Simulation summary

We ran AM05 on a (101)-oriented surface of ordered Nb2W2.5Mo0.5 (#123) (12.5 Å thin film) (remark: doubtful: it includes the strain energy of another functional's geometry) and found that its surface energy is 3.86 J/m².